First-principles data

formula  space group  theory  plasma frequency [eV]  rms Fermi velocity [×10⁵ m/s]  resistivity times mean free path [×10⁻¹⁶ Ω m²]  lowest plasma frequency [eV]  highest plasma frequency [eV]  resistivity times mean free path along best axis [×10⁻¹⁶ Ω m²]
FePd6Pt2  P42/mnm  r2SCAN  5.01  4.42  10.8  4.86  5.09  10.4
tetragonal Ca2Au4Al3Ge  P-4m2  r2SCAN  5.09  7.47  14.7  2.36  6.01  10.7
orthorhombic Y11Pd4Zn9  Cmmm  r2SCAN  2.84  3.14  21.1  2.12  3.66  14.3
tetragonal Dy2Ni2Sn  P4/mbm  r2SCAN  4.04  4.75  15.4  3.31  5.21  10.3
tetragonal Nb2VRu5B2  P4/mbm  r2SCAN  2.84  4.26  28.8  1.39  4.51  12.7
FeNi3  Pmmn  r2SCAN  5.94  4.50  9.30  5.79  6.11  9.00
Ca2CuGa7  P4mm  r2SCAN  5.06  9.63  19.6  2.07  6.02  14.1
orthorhombic MgAuGa2  Cmcm  r2SCAN  6.39  10.1  13.3  5.06  7.43  10.8